Computed values

Formula & Space group & System & Method & Remark & Result \\
\hline
Hf$_{6}$Zr$_{2}$N(111) surface & Fm-3m & film 20.6 angstroms in thickness & vdW-DF3-opt2 & doubtful: it includes the strain energy of another functional's geometry & specific surface energy 1.9 J/m^2 \\
FePd$_{2}$O$_{6}$ & - & substitutional platinum impurity at the palladium site in a sheet, substituted fraction x = 1/8 & LDA & doubtful & work function 7.3 eV \\
La$_{3}$RuSn(010) surface & P2$_{1}$/m & film 7.2 angstroms in thickness & GGA-PBEsol & - & DOS within ~0.2 eV of E$_{F}$ 0.857 states/eV per atom \\
HfTi$_{3}$C$_{2}$N$_{2}$ & Pmmm & substitutional oxygen impurity at the nitrogen site (next to 2 Hf and 4 Ti), doped with 25% oxygen & r²SCAN & - & a-axis length 3.113 Å; b lattice parameter 4.324 Å; unit-cell edge length c 6.243 Å; ⟨d⟩ from the doped site to its 6 NNs 2.289 Å; atomic volume change ΔΩ/Ω$_{0}$ 0.522 % \\